DFT-HSE06 predicts that a (110) film of Y3ZnGa2 (about 10 Å thick, with Al for the outermost Ga) (remark: doubtful: this k-mesh is coarse for a metal) has a work function of 3.5 eV.

DFT-r2SCAN gives Hf₂Pt₂Se₃Te₅ in P1, #1 a density of states within about 0.4 eV of the Fermi level of 0.170 states/eV per atom.

vdW-DF3-opt1 predicts that Na₅InO₄ in Pmmn, #59 has a calculated smallest direct gap of 1.816 eV.

r2SCAN+D3(BJ)-ATM gives neutral Al_As (site 7 of 7) in In₃Al₅PAs₇ in Cm, #8 (48-atom cell) (remark: doubtful: the moment doesn't fit the electron count, so bands are partly filled on this k-mesh) a net spin moment of the cell of 1.778 μB and a largest spin moment on one atom of 0.320 μB.

DFT-r2SCAN gives In substituting for Zn (site 3 of 3) in MgZn3Se3Te in R3m (1 in 12) a lattice constant a of 4.176 Å, a lattice constant c of 40.95 Å, a mean distance from the doped site to its 4 nearest neighbours of 2.763 Å and a change in volume per atom of 2.585 %.

DFT-r2SCAN predicts that Zr_Ta in 1:2 ordered perovskite barium cobalt tantalate (1 in 4) has a lattice constant a of 5.780 Å, a lattice constant c of 7.115 Å, a mean distance from the doped site to its 6 nearest neighbours of 2.098 Å and a change in volume per atom of 0.327 %.

rVV10+U predicts that Na₅PuO₆ in C2/m, #12 has a largest spin moment on one atom of 1.413 μB.

DFT-PBEsol predicts that the (11-20) surface of RaWF6 in R-3m (7.6 Å film) has a work function of 3.5 eV.

DFT-HSE06 predicts that Pb₂SnS₂Te in P-3m1, #164 has a lattice constant a of 4.308 Å, a lattice constant c of 10.56 Å, a density of 7.090 g/cm³, a mean distance to the nearest neighbour of 3.008 Å and a shortest distance between two atoms of 2.949 Å.

DFT-PBEsol predicts that the (110) face of Rh₄Co₅ in I4/mmm, #139 (10.8 Å film) has a density of states within about 0.2 eV of the Fermi level of 1.506 states/eV per atom, a spin polarisation near the Fermi level of -30.13 % and a largest spin moment on one atom of 1.920 μB.

DFT-PBEsol predicts that a neutral W vacancy (site 2 of 2) in WIr2Co in Amm2 (32-atom cell) has a mean outward shift of the defect site's first shell of neighbours of -0.006 Å and a largest shift of a host atom of 0.041 Å.

mBEEF predicts that the (10-11) face of BaBi₂O₆ in P-31m, #162 (14.8 Å film) has an ionization energy of 7.1 eV.